At the HSE06-D3(BJ)//r2SCAN+rVV10 level, the reaction Si-N-H* + WF6 → Si-N-WF5* + HF (next cycle's ligand exchange; following N-H* + SiCl4 → N-SiCl3* + HCl and then N-SiCl3* + NH3 → N-SiCl2(NH2)* + HCl and then N-SiCl2(NH2)* + NH3 → N-SiCl(NH2)2* + HCl and then N-SiCl(NH2)2* + NH3 → N-Si(NH2)3* + HCl; the grafted Si is bonded to one NH of the surface) on β-Si3N4(0001) with 6.0 NH2 and 6.0 NH per nm² (1.50 nm² cell) shows a lowest unoccupied level of the slab (after the step, with any gaseous product gone, relative to vacuum) of -3.40 eV.
At the r2SCAN+rVV10 level, the reaction Si2H6(g) + H* → Si2H5* + H2(g) (exchange with a surface group; the molecule's Si atom gives one of its own H atoms to the leaving group, and takes the surface's) at a surface Ge atom on H/Ge(110) (1.36 nm² cell) shows a zero-point correction to the activation barrier (from the adsorbed state) of -0.10 eV, a zero-point correction to the transition-state energy (relative to the separated reactants) of -0.08 eV, a zero-point correction to the adsorption energy before reaction of 0.03 eV and a zero-point correction to the reaction energy (from the separated reactants to the separated products) of -0.10 eV.
According to DFT (r2SCAN), ZrO2 (polar orthorhombic Pca2₁) doped with In on 6.25% of the cation sublattice and charge-balanced by vacancies on 1.56% of O sites ((111) film at +2% biaxial strain, one quasi-random Zr30In2O63 cell, uniform polarization reversal through the tetragonal structure) (remark: the same calculation in r2SCAN+rVV10 missed its lab check; probably an upper bound; real films switch at far lower fields) has an intrinsic coercive field from the path's steepest slope (forward) of 5.4 MV/cm and an intrinsic coercive field from the path's steepest slope (backward) of 6.7 MV/cm.
According to HSE06 on r2SCAN geometries, a Ga atom (bonded to 4 O; 3.42 Å from the defect) at an O vacancy with one H 2.7 Å away (charge -1; as H on metal; the missing O was bonded to 1 In and 3 Zn; the metals nearest to the vacant site are In at 1.4 Å, Zn at 2.2 Å, Zn at 2.4 Å, Zn at 3.0 Å and In at 3.2 Å) in InGaZnO4 with an amorphous structure (remark: such values missed their lab check; a learned potential made the glass; metals trap two of the electrons, and in HSE06 such forms are almost never as stable as charge +1; includes a lasting rearrangement of the glass) has a quadrupole coupling C_Q of ⁷¹Ga of 9.7 MHz.
According to HSE06 on r2SCAN geometries, an In atom (bonded to 5 O; to 6 O without the defect; 2.39 Å from the defect) at an O vacancy (charge +2; the missing O was bonded to 4 In; nearest metals In at 2.1 Å, In at 2.4 Å, In at 2.4 Å, In at 2.7 Å and In at 3.6 Å) in amorphous In-Ga-Zn oxide (In:Ga:Zn = 10:1:1) (remark: such values missed their lab check, which had only other elements; a learned potential made the glass) has a quadrupole coupling C_Q of ¹¹⁵In of -199 MHz.
At the DFT (r2SCAN) level, an O vacancy near the interface of SiO2 on Si(110) (2.4 Å into the amorphous SiO2 from interface 1, at a site bonded to 2 Si) (remark: one site in one model; one charge is only metastable; not converged with the cell's size; the same calculation in HSE06 missed its lab check) shows a transition level above valence band of Si (+2/0) of -1.22 eV.
At the DFT (r2SCAN) level, cleavage along the (01-12) plane of silicon carbide (SiC) (P63mc, hexagonal) (4H polytype, a corrugated cut whose sides interlock by 0.10 Å, with C outermost on one side and Si on the other) shows a largest atomic magnetic moment (at a rigid opening of 1.05 Å) of 0.18 μB, a largest atomic magnetic moment (at a rigid opening of 1.4 Å) of 0.58 μB, a largest atomic magnetic moment (at a rigid opening of 1.9 Å) of 0.76 μB, a largest atomic magnetic moment (at a rigid opening of 2.6 Å) of 0.85 μB and a largest atomic magnetic moment (at a rigid opening of 3.6 Å) of 0.88 μB.
At the HSE06 on r2SCAN geometries level, an O atom (bonded to 4 In at 2.13 to 2.28 Å) in amorphous oxide of In and Zn in the atomic ratio 5:1 (defect-free, quenched sample 3) (remark: such values missed their lab check; a learned potential made the glass) shows a quadrupole coupling C_Q of ¹⁷O of 3.77 MHz.
At the HSE06 on r2SCAN geometries level, an In atom (neighbours O at 2.09, 2.10, 2.10 and 2.25 Å; nearest metal Ga at 3.21 Å; 2.03 Å from the defect) with the most spin in its sphere at an O vacancy with one H 3.3 Å away (charge 0; as H on metal; the missing O was bonded to 2 In, 1 Ga and 1 Zn; the metals nearest to the vacant site are In at 1.9 Å, In at 2.0 Å, In at 2.6 Å, In at 2.8 Å and Ga at 3.4 Å) in a-In–Ga–Zn–O with cation ratio In:Ga:Zn = 2:3:1 (remark: not checked against measurements; a learned potential made the glass; this method's Ga and In couplings were 30 to 70% too small in two measured radicals; the isotropic part lacks core polarization; this form is never the stable one in HSE06) shows an isotropic ¹¹⁵In hyperfine coupling of 2063 MHz, a principal ¹¹⁵In hyperfine value (smallest in size) of 2012 MHz, a principal ¹¹⁵In hyperfine value (middle in size) of 2016 MHz and a principal ¹¹⁵In hyperfine value (largest in size) of 2163 MHz.
According to ωB97M-V/SMD//B3LYP-D4, the first transition state in the aqueous cleavage of the Si-O bond of SiF3-OAl(OH)2(H2O) (a cluster model of a silicate of Al) by water (3 further explicit waters, in pure water, associative path; at this point: Si-O forms and H transfer) has a Si-O Wiberg bond order (bond to the leaving group) of 0.80, an intrinsic atomic orbital charge on the central Si of 2.00 e, an intrinsic atomic orbital charge on the leaving O of -1.08 e and a Si-O Wiberg bond order (forming bond) of 0.47.
According to DFT (r2SCAN), the 12 O atoms (those within 4 Å of the defect) at interstitial H (charge -1; as H on metal; nearest metals Zn at 1.7 Å, In at 1.8 Å, Ga at 2.8 Å, In at 3.3 Å and In at 3.4 Å) in a-In–Ga–Zn–O with cation ratio In:Ga:Zn = 4:1:1 (remark: not checked against measurements; a learned potential made the glass; usually not the lowest form at this charge; without the cell's charged background, about 0.2 eV higher per unit of positive charge) has a mean initial-state O 1s binding-energy shift (relative to the same atoms without the defect) of 0.02 eV.
At the r2SCAN+rVV10 level, a surface Hf atom (bonded to 5 F and O, and to Cl of the adsorbate; 1.7 Å below the adsorbate-free surface's top heavy atom) beside reacted SiCl4 (split into Cl3Si (on O) and Cl (on Hf)) on F-terminated amorphous HfO2 (6.7 F nm⁻²) (coverage 0.84 per nm²) (remark: one small patch, and a learned potential made the glass; the surface is metastable, as it has a lower form; other products may be lower) shows a shortest bond length Hf-F of 1.89 Å, a longest bond length Hf-F of 2.22 Å, a bond length Hf-O of 2.02 Å and a bond length Hf-Cl (to the adsorbate) of 2.72 Å.
At the r2SCAN+rVV10 level, wurtzite GaN alloyed with Li and P at 8.33% and 8.33% of the cation sites, respectively (stress-free, one quasi-random Ga40Li4P4N48 cell, uniform polarization reversal through the layered hexagonal structure) (remark: not checked against measurements) shows a switching barrier of 360.5 meV per formula unit, an energy of the reversed state relative to the start, with the dopants left in place of 8.9 meV per formula unit and a spontaneous polarization (half the charge switched along c) of 136.4 μC/cm².
At the HSE06-D3(BJ) level, the band of the rock of CH3 bonded to Si (mixed with the motion of the slab's own bonds; the 3rd highest in wavenumber of 3 such; one mode per cell) at the reacting site after the step O-H* + SiMe3(NMe2) → O-SiMe3* + HNMe2 on alpha-cristobalite SiO2 (101) surface carrying 4.9 × 10¹⁴ single silanols/cm² (1.6 nm² cell) (remark: such values missed their lab check in r2SCAN+rVV10; the product may have lower forms; less sure, as it couples to atoms that were held) shows a harmonic wavenumber of 682 cm-1.
According to PBE0-D3(BJ)//ωB97X-D3(BJ), the vapor-phase ligand metathesis of MoOCl3 with Zn(C2H5)2 giving MoO(C2H5)Cl2 and Zn(C2H5)Cl (remark: not checked against measurements) has a reaction enthalpy at 298 K of -85.5 kJ/mol.
According to DD-PBE0 on HSE06 geometries, the Cd-vacancy pair (Cd_Ga–V_N) in wurtzite gallium nitride (charge +1, spin 1/2, about Cs symmetry, nucleus: Ga with 3 N at 1.89 to 1.90 Å, 3.18 Å from the atom with the most spin, mean of 2 alike) (remark: this charge is never the stable one; the isotropic part lacks core polarization) has an isotropic ⁶⁹Ga hyperfine coupling a of 55.1 MHz and an axial ⁶⁹Ga hyperfine coupling b (A∥ = a + 2b) of 28.0 MHz.